PBEsol on r2SCAN geometries gives Y migration by the vacancy mechanism in ZrSi2 (Cmcm) (on Zr's site, paired with a vacancy of Zr, axes c < a < b, rich limits set by the pure elements or spontaneous vacancies, ignoring other compounds) (remark: the same calculation in r2SCAN missed its lab check; diffusion in real samples may be far faster) an activation energy of diffusion with equilibrium vacancies, Zr-rich of 8.84 eV and an activation energy of diffusion with equilibrium vacancies, Si-rich of 6.56 eV.
optB86b-vdW on r2SCAN geometries gives vacancy-assisted Ag migration in molybdenum monophosphide (MoP) (#187) (P sublattice, paired with V_P, rich limits at the elemental references or the onset of spontaneous vacancy formation, other compounds not considered) (remark: the same calculation in r2SCAN missed its lab check; diffusion in real samples may be far faster) an activation energy of diffusion with equilibrium vacancies, Mo-rich of 3.49 eV and an activation energy of diffusion with equilibrium vacancies, P-rich of 4.86 eV.
PBEsol on r2SCAN geometries gives vacancy-assisted Mo migration in dipalladium silicide (Pd₂Si) (#189) (Pd sublattice, paired with V_Pd, rich limits at the elemental references or the onset of spontaneous vacancy formation, other compounds not considered) (remark: the same calculation in r2SCAN missed its lab check; diffusion in real samples may be far faster) an activation energy of diffusion with equilibrium vacancies, Pd-rich of 3.11 eV and an activation energy of diffusion with equilibrium vacancies, Si-rich of 1.96 eV.
optB86b-vdW on r2SCAN geometries gives vacancy-assisted Ga migration in niobium mononitride (NbN) (#187) (N sublattice, paired with V_N, rich limits at the elemental references or the onset of spontaneous vacancy formation, other compounds not considered) (remark: the same calculation in r2SCAN missed its lab check; diffusion in real samples may be far faster) an activation energy of diffusion with equilibrium vacancies, Nb-rich of 4.64 eV and an activation energy of diffusion with equilibrium vacancies, N-rich of 7.31 eV.
PBEsol on r2SCAN geometries predicts that V migration by the vacancy mechanism in NiAl (Pm-3m) (on Al's site, paired with a vacancy of Al, rich limits set by the pure elements or spontaneous vacancies, ignoring other compounds) (remark: the same calculation in r2SCAN missed its lab check; diffusion in real samples may be far faster) has an activation energy of diffusion with equilibrium vacancies, Ni-rich of 3.13 eV and an activation energy of diffusion with equilibrium vacancies, Al-rich of 4.25 eV.
r²SCAN gives Ru migration by the vacancy mechanism in TiSi2 (Cmcm) (on Ti's site, paired with a vacancy of Ti, axes a < c < b, rich limits set by the pure elements or spontaneous vacancies, ignoring other compounds) (remark: this method missed its lab check; an upper bound; diffusion in real samples may be far faster) an activation energy of diffusion with equilibrium vacancies, Ti-rich of 6.92 eV and an activation energy of diffusion with equilibrium vacancies, Si-rich of 5.51 eV.
PBEsol on r2SCAN geometries predicts that In migration by the vacancy mechanism in ZrN (Fm-3m) (on N's site, paired with a vacancy of N, rich limits set by the pure elements or spontaneous vacancies, ignoring other compounds) (remark: the same calculation in r2SCAN missed its lab check; diffusion in real samples may be far faster) has an activation energy of diffusion with equilibrium vacancies, Zr-rich of 2.99 eV and an activation energy of diffusion with equilibrium vacancies, N-rich of 5.96 eV.
optB86b-vdW on r2SCAN geometries gives vacancy-assisted Os migration in titanium mononitride (TiN) (#225) (N sublattice, paired with V_N, rich limits at the elemental references or the onset of spontaneous vacancy formation, other compounds not considered) (remark: the same calculation in r2SCAN missed its lab check; diffusion in real samples may be far faster) an activation energy of diffusion with equilibrium vacancies, Ti-rich of 2.41 eV and an activation energy of diffusion with equilibrium vacancies, N-rich of 4.93 eV.
RPBE on r2SCAN geometries gives vacancy-assisted Ir migration in zirconium boride (ZrB₂) (#191) (Zr sublattice, paired with V_Zr, rich limits at the elemental references or the onset of spontaneous vacancy formation, other compounds not considered) (remark: the same calculation in r2SCAN missed its lab check; may not be converged with the cell's size; diffusion in real samples may be far faster) an activation energy of diffusion with equilibrium vacancies, Zr-rich of 9.00 eV and an activation energy of diffusion with equilibrium vacancies, B-rich of 6.01 eV.
RPBE on r2SCAN geometries predicts that K migration by the vacancy mechanism in ZrC (Fm-3m) (on Zr's site, paired with a vacancy of Zr, rich limits set by the pure elements or spontaneous vacancies, ignoring other compounds) (remark: the same calculation in r2SCAN missed its lab check; a lower path may be missing; diffusion in real samples may be far faster) has an activation energy of diffusion with equilibrium vacancies, Zr-rich of 6.86 eV and an activation energy of diffusion with equilibrium vacancies, C-rich of 5.98 eV.
PBEsol on r2SCAN geometries predicts that vacancy-assisted Au migration in rhodium monosilicide (RhSi) (#62) (Si-site species + V_Si pair, cell setting b < a < c, chemical-potential range cut off by elemental precipitation or spontaneous vacancies, stability against other compounds not imposed) (remark: the same calculation in r2SCAN missed its lab check; diffusion in real samples may be far faster) has an activation energy of diffusion with equilibrium vacancies, Rh-rich of 1.85 eV and an activation energy of diffusion with equilibrium vacancies, Si-rich of 3.62 eV.
RPBE on r2SCAN geometries predicts that Au migration by the vacancy mechanism in Ti2AlN (P63/mmc) (on Al's site, paired with a vacancy of Al) (remark: the same calculation in r2SCAN missed its lab check; diffusion in real samples may be far faster) has an activation energy of diffusion with equilibrium vacancies, referenced to bulk Al of 3.65 eV.
optB86b-vdW on r2SCAN geometries gives vacancy-assisted Re migration in dinickel silicide (Ni₂Si) (#62) (Ni-site species + V_Ni pair, cell setting b < a < c, chemical-potential range cut off by elemental precipitation or spontaneous vacancies, stability against other compounds not imposed) (remark: the same calculation in r2SCAN missed its lab check; diffusion in real samples may be far faster) an activation energy of diffusion with equilibrium vacancies, Ni-rich of 2.80 eV and an activation energy of diffusion with equilibrium vacancies, Si-rich of 1.99 eV.
r²SCAN gives vacancy-assisted Ir migration in cobalt disilicide (CoSi₂) (#225) (Ir on an Si site next to an Si vacancy, the lowest-energy complex having Ir shifted to Co's site, μ limits set by elemental references or spontaneous vacancies, other phases excluded) (remark: this method missed its lab check; an upper bound; a lower path may be missing; diffusion in real samples may be far faster) an activation energy of diffusion with equilibrium vacancies, Co-rich of 3.59 eV and an activation energy of diffusion with equilibrium vacancies, Si-rich of 4.21 eV.
r²SCAN predicts that vacancy-assisted Y migration in osmium (Os) (#194) (substitutional on the Os site, paired with V_Os) (remark: this method missed its lab check on differences between solutes) has an activation energy for diffusion including vacancy formation, thermal equilibrium vacancies of 5.39 eV and a Q at fixed vacancy concentration of 2.12 eV.
PBEsol on r2SCAN geometries gives vacancy-assisted Os migration in titanium diboride (TiB₂) (#191) (Ti sublattice, paired with V_Ti, rich limits at the elemental references or the onset of spontaneous vacancy formation, other compounds not considered) (remark: the same calculation in r2SCAN missed its lab check; may not be converged with the cell's size; diffusion in real samples may be far faster) an activation energy of diffusion with equilibrium vacancies, Ti-rich of 10.85 eV and an activation energy of diffusion with equilibrium vacancies, B-rich of 7.47 eV.
optB86b-vdW on r2SCAN geometries predicts that La migration by the vacancy mechanism in Ag (Fm-3m) (on Ag's site, paired with a vacancy of Ag) (remark: the same calculation in r2SCAN missed its lab check on differences between solutes) has an activation energy for diffusion including vacancy formation, thermal equilibrium vacancies of 1.18 eV and a Q at fixed vacancy concentration of 0.23 eV.
PBEsol on r2SCAN geometries gives vacancy-assisted Mg migration in vanadium mononitride (VN) (#187) (substitutional on the V site, paired with a V vacancy, chemical potentials limited by the elemental phases or spontaneous vacancy formation, competing compounds neglected) (remark: the same calculation in r2SCAN missed its lab check; a structure wasn't relaxed in its final electronic state; diffusion in real samples may be far faster) an activation energy of diffusion with equilibrium vacancies, V-rich of 6.90 eV and an activation energy of diffusion with equilibrium vacancies, N-rich of 4.14 eV.
r²SCAN gives vacancy-assisted vanadium migration in Ti₂AlC (#194) (from substitutional V on the Al sublattice plus an Al vacancy, the most stable pair having V on an Ti site) (remark: this method missed its lab check; an upper bound; diffusion in real samples may be far faster) an activation energy of diffusion with equilibrium vacancies, referenced to bulk Al of 3.89 eV.
optB86b-vdW on r2SCAN geometries gives Ir migration by the vacancy mechanism in Ti5Si3 (P63/mcm) (on Ti's site, paired with a vacancy of Ti, rich limits set by the pure elements or spontaneous vacancies, ignoring other compounds) (remark: the same calculation in r2SCAN missed its lab check; diffusion in real samples may be far faster) an activation energy of diffusion with equilibrium vacancies, Ti-rich of 5.45 eV and an activation energy of diffusion with equilibrium vacancies, Si-rich of 4.20 eV.
optB86b-vdW on r2SCAN geometries gives K migration by the vacancy mechanism in WSi2 (I4/mmm) (on Si's site, paired with a vacancy of Si, rich limits set by the pure elements or spontaneous vacancies, ignoring other compounds) (remark: the same calculation in r2SCAN missed its lab check; may not be converged with the cell's size; diffusion in real samples may be far faster) an activation energy of diffusion with equilibrium vacancies, W-rich of 1.79 eV and an activation energy of diffusion with equilibrium vacancies, Si-rich of 2.25 eV.
r²SCAN gives vacancy-assisted Pt migration in Ta₂AlC (#194) (substitutional on the Al site, paired with V_Al) (remark: this method missed its lab check; diffusion in real samples may be far faster) an activation energy of diffusion with equilibrium vacancies, referenced to bulk Al of 3.73 eV.
optB86b-vdW on r2SCAN geometries gives Zn migration by the vacancy mechanism in NiSi2 (Fm-3m) (on Si's site, paired with a vacancy of Si, rich limits set by the pure elements or spontaneous vacancies, ignoring other compounds) (remark: the same calculation in r2SCAN missed its lab check; an upper bound; diffusion in real samples may be far faster) an activation energy of diffusion with equilibrium vacancies, Ni-rich of 1.46 eV and an activation energy of diffusion with equilibrium vacancies, Si-rich of 1.95 eV.